Calculated properties

* wurtzite aluminum nitride, Sc-vacancy pair (ScAl–VN), charge 0, spin 1/2, about Cs symmetry, nucleus: Sc with 4 N at 2.08 to 2.88 Å, part of the defect and with the most spin: HSE06 (remark: transition-metal guests' couplings missed their lab check; the orbital term is left out, and may be large) weakest principal component of the scandium-45 hyperfine interaction 3.65 MHz, scandium-45 principal hyperfine parameter of second-largest magnitude -35.1 MHz, scandium-45 principal hyperfine parameter of greatest magnitude 69.0 MHz, core-polarization contribution to the ⁴⁵Sc isotropic hyperfine coupling constant -43.0 MHz
* amorphous mixed oxide of indium, gallium and zinc in the atomic proportions 4:1:1, O atom (bonded to 3 In at 2.09 to 2.11 Å), quenched, defect-free, sample ID 5: HSE06 on r2SCAN geometries (remark: such values missed their lab check; a learned potential made the glass) C_Q(¹⁷O) 4.85 MHz
* Al,P:HfO2, orthorhombic Pbcn, 9.38% Al + 9.38% P on cation sites, zero pressure, one Hf26Al3P3O64 SQS: r2SCAN+rVV10 volume/cation 33.15 Å3
* H_i defect in amorphous In-Sn oxide, cation ratio In:Sn = 9:1, 153-atom supercell, sample 4: HSE06 (relaxed in HSE06) + transition-state theory with r2SCAN prefactors (remark: a learned potential made the glass; the activation energy is too high, to judge by measurements on In-Ga-Zn oxides) log10(D [cm²/s]) (q = +1, T = 100 °C) -15.6, log10(D [cm²/s]) (q = +1, T = 200 °C) -12.8, log10(D [cm²/s]) (q = +1, T = 300 °C) -11.0, log10(D [cm²/s]) (q = +1, T = 400 °C) -9.7
* wurtzite GaN alloyed with Ca and Ti at 16.7% and 16.7% of the cation sites, respectively, film orientation (0001), 0% biaxial strain, single quasi-random Ga32Ca8Ti8N48 supercell, lowest unconstrained path located for switching 48 formula units: HSE06 on r2SCAN+rVV10 geometries (remark: not checked against measurements) polarization switching barrier 68.9 meV per formula unit
* ordered Hf0.5Zr0.5O2 (Pc, No. 7), N-Sr pair (NO–SrHf), polar orthorhombic phase, Hf and Zr in alternate (001) planes, charge 0, spin 1/2, on the O site with 2 Hf and 1 Zr at a mean 2.11 Å, about C1 symmetry, nucleus: N with 1 O at 1.38 Å, 1 Hf at 2.17 Å, 1 Zr at 2.19 Å and 1 Sr at 2.70 Å, part of the defect and with the most spin: DD-PBE0 on HSE06 geometries ¹⁴N Fermi contact hyperfine constant 25.9 MHz, axial part b of the ¹⁴N hyperfine interaction (A∥ = a_iso + 2b) 38.8 MHz, ¹⁴N nuclear quadrupole coupling constant -6.58 MHz, spin density integrated over the atom's Voronoi cell 0.738 electrons
* reaction Ti(N(CH3)2)2Cl2* + H* → Ti(N(CH3)2)Cl2* + HN(CH3)2* on Si/Ti-terminated C54-TiSi2(131) (axes a < b < c): rev-vdW-DF2 (remark: this method missed its lab check) E_act vs. separately adsorbed reactants 1.25 eV
* NbSi2 (P6222), Rh migration by the vacancy mechanism, on Si's site, paired with a vacancy of Si, rich limits set by the pure elements or spontaneous vacancies, ignoring other compounds: optB86b-vdW on r2SCAN geometries (remark: the same calculation in r2SCAN missed its lab check; diffusion in real samples may be far faster) Nb-rich activation energy for diffusion via equilibrium vacancies 2.08 eV, Si-rich activation energy for diffusion via equilibrium vacancies 2.88 eV
* wurtzite gallium nitride, Li-Zn pair (LiGa–ZnGa), charge -1, spin 1, about Cs symmetry, nucleus: N with 3 Ga at 1.91 to 1.92 Å and 1 Zn at 2.03 Å, 5.32 Å from the atom with the most spin: DD-PBE0 on HSE06 geometries ¹⁴N Fermi contact hyperfine constant 4.67 MHz, axial part b of the ¹⁴N hyperfine interaction (A∥ = a_iso + 2b) 2.25 MHz, ¹⁴N nuclear quadrupole coupling constant -0.37 MHz, spin density integrated over the atom's Voronoi cell 0.084 electrons
* ferroelectric Pca2_1 HfO2(001) film sandwiched between Mo(110) electrodes under short-circuit conditions, 8 cation planes thick, bcc Mo strained to fit the film, abrupt single-domain model, polarization counted from cubic fluorite, with 1/2 O added and 1/2 H added for each outermost cation at its top interface, polarized toward the top interface: r2SCAN+rVV10 (remark: the same calculation in HSE06 missed its lab check) conduction-band offset from the electrode Fermi level (P away from the interface) 1.87 eV, electron Schottky barrier height with polarization pointing toward the interface 1.73 eV, φBp at the interface where P points from the electrode into the film 3.09 eV, φBp at the interface where P points from the film into the electrode 3.23 eV
* amorphous In-Ga-Zn oxide (In:Ga:Zn = 1:2:1), Zn atom (bonded to 4 O; 3.82 Å from the defect) at interstitial H (charge +1; as a hydroxyl; nearest metals Ga at 2.5 Å, In at 2.7 Å, In at 3.0 Å, Zn at 3.0 Å and Ga at 3.1 Å): HSE06 on r2SCAN geometries (remark: such values missed their lab check; a learned potential made the glass) C_Q (e²qQ/h) of ⁶⁷Zn -23.1 MHz
* MoO2Cl2 on fluorinated anatase-phase TiO2(001) carrying 4.7 singly bonded terminal F per nm², molecular adsorption, coverage 0.78 nm⁻²: r2SCAN+rVV10 (remark: not checked against measurements; the real surface's reconstruction is left out) ΔE_ads (negative means binding) -1.45 eV
* single Br-for-Mo substitution 4.6 Å deep in the Mo/Si-terminated (110) slab of tetragonal MoSi2, structural relaxation displaces bromine from the site: rev-vdW-DF2 (remark: this method missed its lab check on pure metals) substitutional formation energy E_f (μ_Br from gaseous HBr minus 1/2 H2, μ_Mo from bulk solid Mo) 6.97 eV
* bare Ag(111) surface, ordered monolayer of the carboxylic acid C7H6O2 (R-COOH → RCOO* + ½ H2, R = phenyl): BEEF-vdW on rev-vdW-DF2 geometries (remark: not checked against measurements; a small difference, which magnifies errors) energy change per molecule added on taking the packing density from 3.47 to 3.97 per nm² (negative if energy is released) -0.4 eV, energy change per molecule added on taking the packing density from 3.97 to 4.63 per nm² (negative if energy is released) -0.9 eV
* alpha-quartz SiO2 (P3221), B on Si's site next to P on Si's site, net spin 1 μB at charge -1 and 0 μB at charge -2, in a metastable form at charge -1: DD-r2SCAN (remark: one charge is never the lowest (negative U); the pair isn't bound at some charges) ε(2−/1−) − Ev 7.76 eV, Ec − ε(2−/1−) 2.82 eV
* beta-silicon nitride, Mg-Si pair (MgSi–SiN), 3-fold Si-coordinated N site, mean distance 1.74 Å, total magnetic moment 0 μB for q = +3 and 1 μB for q = +2: HISS (remark: it has rearranged away from the named sites; this method missed its lab check) ε(2+/3+) − Ev 2.93 eV, Ec − ε(2+/3+) 3.69 eV
* amorphous HfO2 film on amorphous In2O3, added N atom (bonded to 3 Hf at 2.12 to 2.24 Å and 1 In at 2.20 Å; at the interface) at an O vacancy with added N (charge -1; at the interface) in a stack: PBEsol ΔSCF on HSE06 geometries (remark: atoms' shifts narrowly missed their lab check; one small model of the interface) N 1s core-level binding energy referenced to the a-In2O3 VBM (calibrated against one experimental line) 393.85 eV
* Sn-doped AlN (P63mc, 2.78% of Al sites substituted, 1.3×10²¹ cm⁻³), neutral dopants in a periodic supercell, undoped r2SCAN lattice parameters, without SOC: r2SCAN (remark: not checked against measurements) calculated ε̄_s(maj) − EV of the in-gap Sn s level, majority spin 3.67 eV, calculated E − EV at the bottom of the majority-spin Sn s gap level 3.48 eV, calculated top of the spin-majority Sn s states within the gap relative to the valence band maximum 3.75 eV, occupancy of the majority-spin Sn s-like gap state 100 %, share on Sn of the majority-spin Sn s level in the gap 31 %
* magnesium oxide (Fm-3m, No. 225), vanadium on the Mg site, charge +1, spin 1, about D4h symmetry, nucleus: Mg with 6 O at 2.08 to 2.13 Å, 3.0 Å from the atom with the most spin, mean of 8 alike: PBEsol on HSE06 geometries ²⁵Mg nuclear quadrupole coupling constant 0.84 MHz, spin density integrated over the atom's Voronoi cell 0.003 electrons
* Ge monomer on Rh(110): PBEsol (remark: not checked against measurements) energy change on adsorbing an isolated atom on the surface (negative if bound) -6.267 eV
* gas-phase ligand exchange between ScHCl2 and BH3 to form ScH2Cl and BH2Cl: PBE0-D3(BJ)//ωB97X-D3(BJ) (remark: not checked against measurements) enthalpy change of the reaction at 298 K 126.1 kJ/mol
* indium phosphide (F-43m, No. 216), manganese on the indium sublattice at the In-core Lomer dislocation, Burgers vector 1/2⟨110⟩, line along ⟨110⟩, glide plane (001), core structure: 5/7 ring, one defect per 16.7 Å of line: r2SCAN (remark: the crystal between the cell's cores is strongly sheared) nearest-neighbour distance of Mn in the bulk, charge state -1 2.46 Å, Löwdin charge of Mn in the bulk, charge state -1 1.09 e, Hirshfeld moment on the Mn atom in the bulk crystal (q = -1) 4.35 Bohr magnetons
* baddeleyite (zirconia), Nb-F pair (Nb_Zr–F_i), charge -2, spin 1, about C1 symmetry, nucleus: Nb with 7 O at 2.07 to 2.35 Å, part of the defect and with the most spin: HSE06 (remark: transition-metal guests' couplings missed their lab check; much of the isotropic part may be the PAW potential's error; the PAW potential put a test molecule's isotropic part far off; the orbital term is left out, and may be large) ⁹³Nb Fermi contact hyperfine coupling a_iso -234 MHz
* clean Cu(111) surface, surface Cu atom (bonded to 9 Cu, and to Si of the adsorbate; level with the adsorbate-free surface's top heavy atom) beside intact adsorbed SiF3, adsorbed at a surface density of 1.14 × 10¹⁴ per cm²: r2SCAN ΔSCF on r2SCAN+rVV10 geometries (remark: its lab check passed, but had no case like this) Cu 2p3/2 core-level binding energy relative to EF (calibrated against one experimental peak) 933.24 eV, Cu 2p3/2 chemical shift referenced to the substrate's own Cu 2p3/2 line 0.43 eV, initial-state contribution to the substrate-referenced copper 2p3/2 binding-energy shift 0.61 eV, relaxation contribution to the Cu 2p3/2 chemical shift with respect to the substrate peak -0.18 eV